crystal & symmetry & system & theory & typical spacing from one bromine atom to the closest other bromine atom [Å] & typical nearest-neighbor distance from Br to Cu [Å] & typical spacing from one copper atom to the closest other copper atom [Å] \\
\hline
Cu & Fm$\bar{3}$m & random substitution of copper by bromine, N$_{defects}$/N$_{sites}$ = 5.8/100 & PBEsol & 3.26 & 2.51 & 2.46 \\